Computed values

In$_4$Sn$_3$O$_{12}$ (space group #2), H interstitial (H$_{\mathrm{i}}$) by derived from HSE06, and from a hydrogen-like model (on r2SCAN's band mass), and from the study of a defect (r2SCAN, against HSE06's band edges) → formation energy of H⁺ with the Fermi level at the H donor level 0.77 eV
Rb$_2$LiVO$_4$ (space group #36), H interstitial (H$_{\mathrm{i}}$) by derived from HSE06, and from the study of a defect (r2SCAN, against HSE06's band edges) → formation energy of H⁺ with the Fermi level at the H donor level 2.21 eV